formula & case & method & remark & binding energy (positive if bound) relative to 2 separate atoms of interstitial F 5.4 Å into the amorphous In3GaZn2O8 (Fermi level at the VBM of amorphous In3GaZn2O8) [eV] & binding energy (positive if bound) relative to 2 separate atoms of interstitial F 5.4 Å into the amorphous In3GaZn2O8 (Fermi level at mid-gap of amorphous In3GaZn2O8) [eV] \\
\hline
V_O + 2 F near the a-HfO$_2$/a-In$_3$GaZn$_2$O$_8$ interface & depth in a-In$_3$GaZn$_2$O$_8$ = 0.5 Å, relative to interface 2 & HSE & one site in one model; the defect moves or rebonds away from this site; a lower structure may be missing; not checked against measurements & 2.74 & 2.74 \\